Q: What does r2SCAN + T-matrix and Boltzmann transport give for the Zn interstitial in GaSb (neutral, 1e20 defects/cm³) (remark: this method missed its lab check)?
A: The suppression of the phonon thermal conductivity at 300 K is 54 % and the defect contribution to the thermal resistivity at 300 K is 33 m K/kW.

Q: What does PBEsol (partly with r2SCAN force constants) + T-matrix and Boltzmann transport give for Si incorporated on the O sublattice in ZnInGaO4 in R3m, No. 160 (ordered model, (1 Zn + 3 In)-coordinated O site, charge +4, Si relaxed off the site, like an interstitial beside a vacancy, no free-carrier scattering, 1e20 defects/cm³, averaged over directions) (remark: the same calculation in r2SCAN missed its lab check on dopants that give free carriers; the defect's scattering is probably a little low; the real, disordered material conducts heat much less well; probably a little high, from the phonon mesh; rough, as an atom is too loosely held to be harmonic)?
A: The suppression of the phonon thermal conductivity at 300 K is 53 % and the defect contribution to the thermal resistivity at 300 K is 49 m K/kW.

Q: What does PBEsol (partly with r2SCAN force constants) + T-matrix and Boltzmann transport give for Ga incorporated on the C sublattice in 3C-SiC in F-43m, No. 216 (charge +1, 2 unpaired electrons, no free-carrier scattering, 1e20 defects/cm³) (remark: the same calculation in r2SCAN missed its lab check on dopants that give free carriers; the defect's scattering is probably a little low; leaves out scattering by the defect's spin or reorientation; may not be converged in the phonon mesh; rough, as its electronic state depends on the k-points; sensitive to a small gap between the defect's levels)?
A: The suppression of the phonon thermal conductivity at 300 K is 68 % and the defect contribution to the thermal resistivity at 300 K is 4.4 m K/kW.

Q: What does PBEsol (partly with r2SCAN force constants) + T-matrix and Boltzmann transport give for Ni incorporated on the Al sublattice in AlN (charge -1, 2 unpaired electrons, no free-carrier scattering, 1e20 defects/cm³, averaged over directions) (remark: the same calculation in r2SCAN missed its lab check on dopants that give free carriers; the defect's scattering is probably a little low; leaves out scattering by the defect's spin or reorientation; from a small supercell, whose images affect the defect strongly; sensitive to a small gap between the defect's levels)?
A: The suppression of the phonon thermal conductivity at 300 K is 61 % and the defect contribution to the thermal resistivity at 300 K is 5.0 m K/kW.